DFT results

RPBE on PBEsol geometries predicts that the Lomer edge dislocation in Al [Fm-3m] (Burgers vector 1/2⟨110⟩, line along ⟨110⟩, glide plane (001), core structure: spread on (001), dipole array with cores 42 Å apart) (remark: not checked against measurements; the shear moduli aren't converged) has a core energy above that of the lowest structure in PBEsol of 0.028 eV/Å.